With r²SCAN+rVV10, we obtain for the reaction Si(NCO)4 → Si(NCO)3* + NCO* on bare ruthenium(0001) (simulation cell cross-section 1.01 nm²) (remark: this method missed its lab check on barriers; a lower path may exist) a surface reaction barrier starting from the adsorbed state of 0.98 eV and an ETS relative to the separated reactants of -1.88 eV.

Calculations on the reaction O-H* + GeCl4 → O-GeCl3* + HCl on amorphous HfO2 with 6.7 OH per nm² (1.19 nm² cell) with HSE06-D3(BJ)//r²SCAN+rVV10 (remark: r2SCAN+rVV10 missed its lab check on barriers; a higher saddle may lie on the way; one patch of a glass that a learned potential made; the saddle may be that of another motion) yield a surface reaction barrier starting from the adsorbed state of 0.52 eV and an ETS relative to the separated reactants of -0.92 eV.

Calculations on the reaction C4H9O3P* + H* → C4H10 + O3P* at a full inhibitor layer of butylphosphonic acid (bound by BuPO3H2 → PC4H10O3* + H*; 2.8 per nm²) on OH-covered wurtzite CoO(0001) (5.7 bridging OH/nm²) as a model for the native oxide on Co (simulation cell cross-section 1.40 nm²) with HSE06-D3(BJ)//r²SCAN+rVV10 (remark: r2SCAN+rVV10 missed its lab check on layers' densities and losses; other bonds change too) yield an energy barrier to reaction of 3.08 eV.

Calculations on the reaction N-H* + Hf(NMe2)4 → N-Hf(NMe2)3* + HNMe2 (Hf(NMe2)4 = tetrakis(dimethylamido)hafnium) on θ-TaN(0001) terminated by a full layer of NH at the next N sites (simulation cell cross-section 0.89 nm²) with RPBE//r²SCAN+rVV10 (remark: r2SCAN+rVV10 missed its lab check on barriers; a structure isn't fully relaxed; crowded by its periodic images; its electronic state is in doubt) yield a surface reaction barrier starting from the adsorbed state of 2.61 eV.